First-principles data

vdW-DF-C09 run on P2S7 [P-1, triclinic], neutral V_P center (site 1 of 2), P-rich limit, 36-atom supercell finished: E_form = 1.71 eV
HISS run on SrAuZn3 [I4mm], (100) surface, 6.4 Å film finished: work function Φ = 3.32 eV
HSE03 run on 1T'-TaTe2 [C2/m], La substituting for Ta (site 2 of 2), 5.56% La (remark: doubtful: the cells may differ in a second way, such as a distortion that only some of them made, so their differences needn't come from the stated change) finished: DOS near EF (about ±0.4 eV) = 0.352 states/eV per atom
r2SCAN run on InPO4 [I41/amd], Sn substituting for In, 1 in 6 finished: substitutional energy = 2.14 eV